Q: What does AM05 give for ZnNiRhHf(100) surface (I-4m2, tetragonal) (10.1 Å film)?
A: The density of states N(E) averaged over approximately EF ± 0.2 eV is 0.566 states/eV per atom.

Q: What does SG4 give for IrRuLaB2 (I-4m2, tetragonal)?
A: The density of states N(E) averaged over approximately EF ± 0.2 eV is 0.269 states/eV per atom.

Q: What does TM give for Au2MgSrGe2(11-20) surface (P-3m1, trigonal) (6.6 Å film)?
A: The density of states N(E) averaged over approximately EF ± 0.2 eV is 0.504 states/eV per atom.

Q: What does r2SCAN give for Ni8Pt(100) surface (I4/mmm, tetragonal) (7.5 Å film)?
A: The density of states N(E) averaged over approximately EF ± 0.2 eV is 1.003 states/eV per atom, the spin polarisation near the Fermi level is -70.01 % and the largest atomic spin magnetic moment is 0.942 Bohr magnetons.

Q: What does PBEsol give for Co3RuLa2(10-10) surface (P6_3/mmc, hexagonal) (8.9 Å film)?
A: The density of states N(E) averaged over approximately EF ± 0.2 eV is 1.289 states/eV per atom, the spin polarisation near the Fermi level is -38.64 % and the largest atomic spin magnetic moment is 1.270 Bohr magnetons.

Task: estimate the v2-sregTM result for Co2BaSi2 (I4/mmm, tetragonal).
Answer: density of states N(E) averaged over approximately EF ± 0.2 eV 0.349 states/eV per atom

Q: What does HSE06 give for Ni4La3Si2(010) surface (C2/m, monoclinic) (6.0 Å film)?
A: The density of states N(E) averaged over approximately EF ± 0.2 eV is 0.595 states/eV per atom.

Task: estimate the r2SCAN result for the (110) surface of LiMoOsAl (F-43m) (4.3 Å film).
Answer: density of states N(E) averaged over approximately EF ± 0.2 eV 0.857 states/eV per atom

Q: What does r2SCAN+D3(BJ) give for VMoS4 (Cm, monoclinic)?
A: The density of states N(E) averaged over approximately EF ± 0.2 eV is 0.475 states/eV per atom.

Task: estimate the PBEsol result for GaAu(110) surface (Pnma, orthorhombic) (4.7 Å film).
Answer: density of states N(E) averaged over approximately EF ± 0.2 eV 0.397 states/eV per atom

Task: estimate the PBEsol+SOC result for Co4RuZr5 (P4/mmm, tetragonal).
Answer: density of states N(E) averaged over approximately EF ± 0.2 eV 0.884 states/eV per atom, largest atomic spin magnetic moment 0.990 Bohr magnetons and maximum absolute local orbital moment 0.054 Bohr magnetons

Q: What does HSE06 give for the (100) surface of CaRuNiSi2 (I-4m2) (7.9 Å film)?
A: The density of states N(E) averaged over approximately EF ± 0.2 eV is 0.336 states/eV per atom.

Q: What does BEEF-vdW give for the (110) surface of Ba2LaAu (P4mm) (13.8 Å film)?
A: The density of states N(E) averaged over approximately EF ± 0.2 eV is 1.609 states/eV per atom.

Task: estimate the r2SCAN+rVV10 result for the (10-10) surface of BaAu5 (P6/mmm) (16.0 Å film).
Answer: density of states N(E) averaged over approximately EF ± 0.2 eV 0.343 states/eV per atom

Q: What does PBEsol give for Ga2HfY2 (P4/mbm, tetragonal) (remark: doubtful)?
A: The density of states N(E) averaged over approximately EF ± 0.2 eV is 0.768 states/eV per atom.

Q: What does LDA (VWN) give for the (10-10) surface of Pd3Cu (P63/mmc) (9.3 Å film) (remark: doubtful)?
A: The density of states N(E) averaged over approximately EF ± 0.2 eV is 1.269 states/eV per atom.